Computed values

We ran derived from HSE06, and from the study of doping limits (r²SCAN+rVV10, against HSE06's band edges) on ordered MgTe0.5Se0.5 in I-42d, #122 and found that its separation of the n-type and p-type Fermi-level pinning energies is 3.27 eV. We ran derived from HSE06, and from the study of doping limits (r²SCAN+rVV10, against HSE06's band edges) on CaCd2Se2S in Cmc21, #36 and found that its separation of the n-type and p-type Fermi-level pinning energies is 2.24 eV. We ran derived from HSE06, and from the study of doping limits (r²SCAN+rVV10, against HSE06's band edges) on CuAu-type In0.5Ga0.5As and found that its separation of the n-type and p-type Fermi-level pinning energies is 2.15 eV. We ran derived from HSE06, and from the study of doping limits (r²SCAN, against HSE06's band edges) on Sm2MgS4 in Fd-3m, #227 and found that its separation of the n-type and p-type Fermi-level pinning energies is 2.32 eV. When lutetium stannate (Lu2Sn2O7) in Fd-3m, #227 is calculated with derived from HSE06, and from the study of doping limits (r²SCAN, against HSE06's band edges), the separation of the n-type and p-type Fermi-level pinning energies is 2.87 eV. We ran derived from HSE06, and from the study of doping limits (r²SCAN, against HSE06's band edges) on Ga4TiO8 in C2/m, #12 and found that its separation of the n-type and p-type Fermi-level pinning energies is 1.91 eV. We ran derived from HSE06, and from the study of doping limits (r²SCAN, against HSE06's band edges) on ordered CuAlTe0.5Se1.5 in C2, #5 and found that its separation of the n-type and p-type Fermi-level pinning energies is 1.04 eV. We ran derived from HSE06, and from the study of doping limits (r²SCAN, against HSE06's band edges) on stannite CuZn2InS4 and found that its separation of the n-type and p-type Fermi-level pinning energies is 1.20 eV. We ran derived from HSE06, and from the study of doping limits (r²SCAN, against HSE06's band edges) on Hg3BeSe4 in I-42m, #121 and found that its separation of the n-type and p-type Fermi-level pinning energies is 1.26 eV. When ordered Cd0.25Zn0.75Se in P-43m, #215 is calculated with derived from HSE06, and from the study of doping limits (r²SCAN+rVV10, against HSE06's band edges), the separation of the n-type and p-type Fermi-level pinning energies is 2.74 eV. When ordered ZnSe0.5S0.5 in I-42d, #122 is calculated with derived from HSE06, and from the study of doping limits (r²SCAN, against HSE06's band edges), the separation of the n-type and p-type Fermi-level pinning energies is 3.25 eV. When HgGaSbTe in R3m, #160 is calculated with derived from HSE06, and from the study of doping limits (r²SCAN+rVV10, against HSE06's band edges), the separation of the n-type and p-type Fermi-level pinning energies is 0.38 eV. When SrCeN2 in R-3m is calculated with derived from HSE06, and from the study of doping limits (r²SCAN, against HSE06's band edges), the separation of the n-type and p-type Fermi-level pinning energies is 1.10 eV. We ran derived from HSE06, and from the study of doping limits (r²SCAN, against HSE06's band edges) on SrAgP in P63/mmc, #194 and found that its separation of the n-type and p-type Fermi-level pinning energies is 1.70 eV. When ordered Cd0.2Zn0.8Se in I-4m2, #119 is calculated with derived from HSE06, and from the study of doping limits (r²SCAN+rVV10, against HSE06's band edges), the separation of the n-type and p-type Fermi-level pinning energies is 2.67 eV. We ran derived from HSE06, and from the study of doping limits (r²SCAN+rVV10, against HSE06's band edges) on Sr3SbAs2 in P-62m, #189 and found that its separation of the n-type and p-type Fermi-level pinning energies is 0.57 eV. We ran derived from HSE06, and from the study of doping limits (r²SCAN+rVV10, against HSE06's band edges) on LaNdTe3 in Pnma, #62 and found that its separation of the n-type and p-type Fermi-level pinning energies is 2.29 eV. When CuCdAlS3 in Cm, #8 is calculated with derived from HSE06, and from the study of doping limits (r²SCAN, against HSE06's band edges), the separation of the n-type and p-type Fermi-level pinning energies is 1.46 eV. We ran derived from HSE06, and from the study of doping limits (r²SCAN+rVV10, against HSE06's band edges) on ordered Mg0.5Hg0.5Te in I-42d, #122 and found that its separation of the n-type and p-type Fermi-level pinning energies is 1.29 eV. When tantalum(V) nitride (Ta3N5) in Cmcm, #63 is calculated with derived from HSE06, and from the study of doping limits (r²SCAN, against HSE06's band edges), the separation of the n-type and p-type Fermi-level pinning energies is 1.48 eV. When ScInTe3 in Cmc21, #36 is calculated with derived from HSE06, and from the study of doping limits (r²SCAN+rVV10, against HSE06's band edges), the separation of the n-type and p-type Fermi-level pinning energies is 1.41 eV. When Pt2In2O7 in Fd-3m is calculated with derived from HSE06, and from the study of doping limits (r²SCAN, against HSE06's band edges), the separation of the n-type and p-type Fermi-level pinning energies is 3.31 eV. We ran derived from HSE06, and from the study of doping limits (r²SCAN+rVV10, against HSE06's band edges) on Sr2CdAs2 in Cmc21, #36 and found that its separation of the n-type and p-type Fermi-level pinning energies is 1.60 eV. We ran derived from HSE06, and from the study of doping limits (r²SCAN+rVV10, against HSE06's band edges) on ordered Mg0.5Cd0.5SnP2 in I-4, #82 and found that its separation of the n-type and p-type Fermi-level pinning energies is 1.18 eV.